* reaction W(C6H6)2* + O* → W(cyclo[CCHCHCHCHCH])(C6H6)* + OH* on W(110): optB88-vdW//rev-vdW-DF2 (remark: the same calculation in rev-vdW-DF2 missed its lab check) activation barrier with respect to the separately adsorbed reactants 1.35 eV
* melt-quenched amorphous InGaZnO4 (quench rate 270 K/ps), Zn atom (bonded to 5 O; 3.98 Å from the defect) at interstitial H (charge -1; as H on metal; nearest metals Ga at 1.8 Å, Zn at 1.8 Å, Zn at 2.0 Å, Ga at 2.7 Å and In at 3.5 Å): DFT (r2SCAN) (remark: not checked against measurements; a learned potential made the glass; usually not the lowest form at this charge; without the cell's charged background, about 0.2 eV higher per unit of positive charge; with the core hole its sign may differ) Zn 1s binding energy shift in the initial-state approximation, relative to the Zn mean in the pristine film 0.01 eV, initial-state Zn 1s core-level binding energy shift relative to the same atom in the defect-free structure -0.02 eV
* o-HfO2(100) on a-SiO2, Si atom (bonded to 5 O at 1.66 to 1.82 Å; bonded to the added O; 3.4 Å into the amorphous SiO2 from the interface) at interstitial O (charge -2; 4.1 Å into the amorphous SiO2 from the interface) in a stack: PBEsol ΔSCF on HSE06 geometries (remark: atoms' shifts narrowly missed their lab check; one small model of the interface; atoms move off their sites; the frozen core made Si's shifts 12% too large in test molecules) total minus initial-state Si 2p BE shift, both measured from the mean line inside the amorphous SiO2 with the defect absent -0.28 eV
* amorphous In-Ga-Zn oxide (In:Ga:Zn = 2:2:1), O atom (bonded to 2 In and 1 Ga; 3.55 Å from the defect) at interstitial H (charge +1; as a hydroxyl; nearest metals Ga at 2.5 Å, Ga at 2.5 Å, In at 2.6 Å, Ga at 2.7 Å and In at 3.1 Å): DFT (r2SCAN) (remark: not checked against measurements; a learned potential made the glass; without the cell's charged background, about 0.2 eV higher per unit of positive charge; with the core hole its sign may differ) O 1s binding energy shift in the initial-state approximation, relative to the O mean in the pristine film 0.30 eV, initial-state O 1s core-level binding energy shift relative to the same atom in the defect-free structure -0.10 eV
* ordered GeSe0.75S0.25 (space group P-1), B_S, chemically ordered alloy: hybrid DFT (HSE06) nearest-neighbour distance d_NN of B (neighbour: Ge), charge -3 2.09 Å, distance of the B atom from the lattice site, charge -3 0.22 Å
* the reaction HCOOH* + O* → HCOO* + OH* on Ru(0001) precovered with 11.8 O per nm², 1.02 nm² cell: harmonic transition-state theory on rev-vdW-DF2 (remark: this method missed its lab check on clean surfaces' barriers) base-10 logarithm of the per-site forward rate constant in s⁻¹ at 200 °C and unit coverages 6.4, base-10 logarithm of the per-site forward rate constant in s⁻¹ at 300 °C and unit coverages 7.4, base-10 logarithm of the per-site forward rate constant in s⁻¹ at 400 °C and unit coverages 8.1, lg(k_rev/s⁻¹) at 300 °C, site-normalised, unit coverages 7.5
* beta-Ga2O3 (space group C2/m), Pt_Ga, Wyckoff letter i, multiplicity 4, bonded to 6 O, mean bond length 2.00 Å: DD-RSH-CAM (remark: spin-orbit coupling matters here, and is left out; less sure for a partly filled d or f shell; a lower state may be missing; the host's gap may be too wide) transition level ε(+/0) measured from the VBM 4.37 eV, transition level ε(+/0) measured down from the CBM 1.37 eV, transition level ε(0/-) measured from the VBM 5.06 eV, transition level ε(0/-) measured down from the CBM 0.69 eV
* SiF3–CH3 + HF (aqueous Si–C cleavage, low-k organosilicate cluster model), 1 further explicit water, etchant at 1 mol/L, associative path: ωB97M-V/C-PCM//B3LYP-D4 (remark: this method missed its lab check; in ωB97M-V/SMD it lies below a neighboring minimum, so is no barrier from that side) Gibbs free energy of the first transition state (Si-F bond formation and H transfer) relative to the separated reactants at 25 °C 58.4 kJ/mol
* Si dangling bond (backed by three Si) with added F near the interface of nitrided SiO2 on Si(001), located in Si, interface 1 at a distance of 1.4 Å: hybrid DFT (HSE06) (remark: one site in one model; the site was built around H, so may be tight; a lower structure may be missing; not checked against measurements) energy gained on binding F from an interstitial site 8.7 Å deep in the Si (positive if bound), with E_F at the Si valence-band maximum 2.48 eV, binding energy with respect to the fluorine interstitial 8.7 Å deep in the silicon (positive when bound) for a Fermi level in the middle of the silicon band gap 3.04 eV, F binding energy referenced to an interstitial site 8.7 Å inside the Si (Fermi energy at the CBM of Si, positive if favorable) 2.70 eV
* isolated neutral Rb–Lu atom pair, stationary Rb atom bombarded by Lu at the stated lab energy, classical treatment, repulsive wall only, lowest state found: scalar-relativistic r2SCAN (remark: not checked against measurements) nuclear stopping cross section per target atom at a projectile energy of 305 eV 688 eV Å², nuclear stopping cross section per target atom at a projectile energy of 914 eV 1290 eV Å², nuclear stopping cross section per target atom at a projectile energy of 3047 eV 2390 eV Å², nuclear stopping cross section per target atom at a projectile energy of 9141 eV 3990 eV Å²
* one palladium atom on an unsupported 1H-phase MoSe2 monolayer with one selenium vacancy on the upper side, binding site reached from above the sheet: r2SCAN+rVV10 Bader charge on the Pd atom -0.25 e, Pd magnetic moment (Hirshfeld) 0.00 Bohr magnetons, M_tot 0 Bohr magnetons, d_min(Pd–Mo) 2.65 Å
* otherwise bare GaAs(110), reaction H* + H* → H2(g) (recombinative desorption) at two bonded surface atoms (Ga-H and As-H), 1.35 nm² simulation cell: ωB97M-V//r2SCAN+rVV10 (remark: r2SCAN+rVV10 missed its lab check on barriers; a higher saddle may lie on the way) activation energy barrier (E_a) 1.64 eV, reverse barrier height with respect to the products in their adsorbed state 1.52 eV
* the reaction CH2C(O)CHC(O)O* → CH2C(O)CHCO* + O* on Cu(111): RPBE//rev-vdW-DF2 (remark: not checked against measurements) ΔE_r (each adsorbed species calculated separately) 0.68 eV
* zinc blende Ge0.5Si0.5, Zr_Si, modeled as ordered, 1 x 10^20 uncharged defects per cm^3, with off-centering of the zirconium atom: PBEsol (partly with r2SCAN force constants) + T-matrix and Boltzmann transport (remark: the same calculation in r2SCAN missed its lab check; from a small supercell, whose images affect the defect strongly; the real, disordered material conducts heat much less well) ⟨τ_ph-def⁻¹⟩ at 0.5 THz 0.079 ns⁻¹, ⟨τ_ph-def⁻¹⟩ at 1 THz 1.6 ns⁻¹, ⟨τ_ph-def⁻¹⟩ at 1.5 THz 14 ns⁻¹, ⟨τ_ph-def⁻¹⟩ at 2 THz 190 ns⁻¹, ⟨τ_ph-def⁻¹⟩ at 3 THz 110 ns⁻¹, ⟨τ_ph-def⁻¹⟩ at 4 THz 100 ns⁻¹
* a-In-Zn-O (cation ratio In:Zn = 1:3), O atom (bonded to 1 In and 3 Zn; 2.84 Å from the defect) at an O vacancy holding two H (charge 0; as two H on metals; the missing O was bonded to 1 In and 3 Zn; nearest metals Zn at 1.9 Å, Zn at 2.1 Å, Zn at 2.2 Å, In at 2.3 Å and Zn at 3.0 Å): HSE06 on r2SCAN geometries (remark: such values missed their lab check; a learned potential made the glass) ¹⁷O NMR quadrupolar coupling parameter C_Q -2.54 MHz
* gas-phase reaction IrCp(C2H4)2 + H2 → IrH(C2H4)2 + CpH: CCSD(T)//PBE0-D3(BJ) (remark: not checked against measurements) enthalpy of reaction at 298 K 195.8 kJ/mol
* a-In–Ga–Zn–O with cation ratio In:Ga:Zn = 4:2:3, O atom (bonded to 1 Ga and 3 Zn at 1.89 to 2.09 Å), sample 3, generated by quenching, no defect introduced: LAK on r2SCAN geometries (remark: such values missed their lab check; a learned potential made the glass) ¹⁷O NMR quadrupolar coupling parameter C_Q -3.14 MHz
* a-In–Ga–Zn–O with cation ratio In:Ga:Zn = 1:1:4, Zn atom (bonded to 4 O at 1.91 to 2.01 Å), sample 2, generated by quenching, no defect introduced: LAK on r2SCAN geometries (remark: such values missed their lab check; a learned potential made the glass) C_Q(⁶⁷Zn) 16.5 MHz
* the reaction OSiO* → SiO* + O* on Al/Rh-terminated RhAl(110): r2SCAN+rVV10//rev-vdW-DF2 (remark: the same calculation in rev-vdW-DF2 missed its lab check) forward activation barrier from the adsorbed reactant 0.98 eV
* a-In–Ga–Zn–O with cation ratio In:Ga:Zn = 1:3:2, O atom (bonded to 1 In, 1 Ga and 1 Zn; to 2 In and 1 Zn without the defect; 2.48 Å from the defect) at interstitial H (charge -1; as H on metal; nearest metals Zn at 1.7 Å, In at 1.8 Å, Ga at 2.8 Å, In at 3.2 Å and Zn at 3.2 Å): LAK on r2SCAN geometries (remark: such values missed their lab check; a learned potential made the glass; the structure isn't a minimum in HSE06; usually not the lowest form at this charge; the sign means little, as η is near 1) ¹⁷O NMR quadrupolar coupling parameter C_Q -5.04 MHz
* CoSi (space group P213), (201) slab, outer planes as cut: Si/Si/Co/Co at depths of 0.0/0.3/0.4/0.6 Å: RPBE//rev-vdW-DF2 (remark: not checked against measurements) specific surface energy 2.35 J/m2
* surface step cyclo[CH(SiH)CHCHCHCH]* → (Cp)* + SiH* on the Si-terminated C54-TiSi2(111) surface: RPBE//rev-vdW-DF2 forward activation barrier from the adsorbed reactant 0.67 eV
* IrSi (space group Pnma), interstitial H, another low site, H next to 3 Ir and 2 Si, 1.75 Å from the nearest ideal Ir site: DFT (r2SCAN) Bader charge on H -0.05 e, Bader atomic volume of hydrogen 2.7 Å3
* gas-phase dissociation BMe(AsH3) → B(AsH3) + CH3: PBE0-D3(BJ)//ωB97X-D3(BJ) (remark: not checked against measurements; a ground state's spin is unsure) D_0 3.62 eV